Calculated properties

Q: What does PBEsol give for a (100) slab of Zr4PtCu intermetallic (t ≈ 10 Å, outermost Zr atoms replaced with Nb)?
A: The average nearest-neighbor distance is 2.660 angstrom, the distance between the outermost atomic planes is 7.670 angstrom and the minimum distance d_min from a substitution site to any atom in the rest of the slab is 2.620 angstrom.

Q: What does r²SCAN give for the (001) facet of cobalt platinum silicide (CoPtSi2) in P2_1 (film thickness 9.4 Å)?
A: The average nearest-neighbor distance is 2.330 angstrom, the distance between the top and bottom atomic planes of the slab is 8.509 angstrom and the shortest nearest-neighbor distance is 2.267 angstrom.

Q: What does r²SCAN give for the (100) facet of HfPd4In3 intermetallic in I4/mmm (film thickness 4.6 Å)?
A: The average nearest-neighbor distance is 2.721 angstrom, the distance between the top and bottom atomic planes of the slab is 2.928 angstrom and the shortest nearest-neighbor distance is 2.587 angstrom.

Q: What does HSE06 give for the (001) O4 Se1 Sr1 surface in I4_1/a (film thickness 9.1 Å)?
A: The average nearest-neighbor distance is 1.798 angstrom, the distance between the top and bottom atomic planes of the slab is 7.943 angstrom and the shortest nearest-neighbor distance is 1.635 angstrom.

Q: What does PBEsol give for the (100) facet of palladium indium arsenide (Pd3In2As) in Cmc2_1 (film thickness 17.4 Å)?
A: The average nearest-neighbor distance is 2.536 angstrom and the shortest nearest-neighbor distance is 2.424 angstrom.

Task: estimate the r2SCAN+D3(BJ) result for a 2D slab of titanium fluoride (TiF) in R-3m (number of layers: 2).
Answer: average nearest-neighbor distance 2.093 angstrom, distance between the outermost atomic planes 11.47 angstrom and average interlayer spacing 6.884 angstrom

Task: estimate the r²SCAN result for the (010) As1 Co1 S1 surface in Pmn2_1 (film thickness 13.6 Å).
Answer: average nearest-neighbor distance 2.235 angstrom, distance between the top and bottom atomic planes of the slab 13.27 angstrom and shortest nearest-neighbor distance 2.111 angstrom

Task: estimate the r²SCAN result for the (100) surface of Ni4Cu3Al in I4/mmm (9.0 Å film).
Answer: average nearest-neighbor distance 2.429 angstrom, distance between the top and bottom atomic planes of the slab 7.336 angstrom and shortest nearest-neighbor distance 2.390 angstrom